Crystal	Space group	System	Method	Result
trigonal Cd₂Zn₆S₅Se₃	P3m1, No. 156	-	DFT (r2SCAN)	min. optical phonon freq. at Γ (imag. as negative) 21.09 cm⁻¹; κl,avg (300 K) 5.003 W/(m K); basal-plane (⊥ c) lattice thermal conductivity at T = 300 K 5.875 W/(m K); lattice contribution to the c-axis thermal conductivity at 300 K 3.258 W/(m K); mean phonon thermal conductivity κph at 300 K, excluding phonon-isotope scattering 5.159 W/(m K)
cubic Dy₂CuAu	Fm3̄m, No. 225	-	PET-OMat-S (machine-learned potential)	min. optical phonon freq. at Γ (imag. as negative) 59.43 cm⁻¹
NiAs-type NbS	P6₃/mmc, No. 194	+1% uniaxial strain along [1-100]	DFT (r2SCAN)	min. optical phonon freq. at Γ (imag. as negative) 143.4 cm⁻¹
cubic Ce₃YO	Pm3̄m, No. 221	at 0.5 GPa	DFT (r2SCAN)	min. optical phonon freq. at Γ (imag. as negative) 96.50 cm⁻¹
Ga3B2P5	R3m	-	DFT (r2SCAN)	min. optical phonon freq. at Γ (imag. as negative) 68.94 cm⁻¹; κl,avg (300 K) 32.91 W/(m K); basal-plane (⊥ c) lattice thermal conductivity at T = 300 K 37.04 W/(m K); lattice contribution to the c-axis thermal conductivity at 300 K 24.66 W/(m K); mean phonon thermal conductivity κph at 300 K, excluding phonon-isotope scattering 34.96 W/(m K)
tetragonal HfTiN₂S	I4mm, No. 107	-0.5% biaxial strain in the (001) plane	PET-OMAD-S (machine-learned potential)	min. optical phonon freq. at Γ (imag. as negative) 55.60 cm⁻¹
orthorhombic VPd	Pmma, No. 51	-	DFT (r2SCAN)	min. optical phonon freq. at Γ (imag. as negative) 50.42 cm⁻¹
orthorhombic Cd₃S₂Se	Immm, No. 71	-	DFT-PBEsol	min. optical phonon freq. at Γ (imag. as negative) 52.67 cm⁻¹